DFT results

formula, space group, case, theory, volume per atom [Å^3/atom]
InAgTe2O8, No. 12, -1.5% biaxial strain in the (001) plane, r2SCAN, 15.8
CuAg2SbS4, No. 121, -, PBEsol, 21.7